Compound & Space group & Method & Result \\
\hline
Br2 F2 Na1 Sb1 & P1, No. 1 & r2SCAN & net moment 0.00 μB per atom \\
CsIn3Ga2Te8 & C2/m & r²SCAN+rVV10 & energy of formation -0.52 eV per atom \\
B12 Ba7 Ir12 & R$\bar{3}$m, No. 166 & r2SCAN & width of the hyperbolic range of photon energy 0.00 eV; chroma C* 1; lightness L* 71; redness a* 0.00; yellowness b* 1; least plasma energy over polarisations 1.62 eV \\
Ba3 Sr1 & P6$_{3}$/mmc, No. 194 & isotropic Eliashberg theory in PBEsol & superconducting temperature by isotropic Eliashberg theory 0.2 K \\
In1 Ni2 Tm1 & Fm$\bar{3}$m, No. 225 & r2SCAN & volume 16.2 Å³ per atom \\
Heusler InPd2Dy & - & PBEsol, Reuss's bound at 300 K & Reuss bulk modulus at 300 K by PBEsol 113.4 GPa \\
CuInGe2P4 & I-4 & HSE06 & calculated band gap 1.48 eV \\
NaBaAg & P-6m2 & r2SCAN & density 4.18 g/cm³; energy above competing phases 108 meV/atom; cohesive energy 2.06 eV/atom; states at Fermi level 0.44 per eV per atom \\
As1 P1 Pd1 Sr1 & Amm2, No. 38 & r2SCAN & calculated band gap 0.00 eV \\
BaCaPBr & R3m & evGW0 from r²SCAN & least direct gap by evGW0 2.98 eV \\
In1 Ru1 Sc2 & P4/mmm, No. 123 & r2SCAN & net moment 0.00 μB per atom \\
Al5 Pt3 Si1 & Imm2, No. 44 & r2SCAN & volume 16.8 Å³ per atom \\